- CaZnOS [P63mc, no. 186], (11-20) slab, 3.7-Å-thick slab: PBEsol specific surface energy 0.70 J m-2
- Sr9CaSi6 [C2/m, no. 12], barium on the strontium site (4-fold site), 1 out of 18: vdW-DF density of electronic states g(E) within roughly 0.4 eV on either side of the Fermi level 0.488 states/eV per atom
- Ag3In [C2/m], Ga substituting for In, 1 in 8: r²SCAN unit-cell parameter a 5.893 angstrom, unit cell dimension b 5.893 angstrom, c lattice constant 8.863 angstrom, ⟨d⟩ from the doped site to its 12 NNs 2.910 angstrom, ΔV_atom/V_atom -0.927 %
- BaCu2P4 [Fddd, no. 70], (010) slab, 7.5-Å-thick slab: PBEsol electron affinity 3.28 eV